zinc-blende AlP (F-43m), Cl on P's site, charge +2
functional: DFT (r2SCAN)
d_Cl–Al (4 nearest Al): 2.66 angstrom
stretching force constant between chlorine and each of its 4 nearest aluminum atoms: -0.7 eV/Å²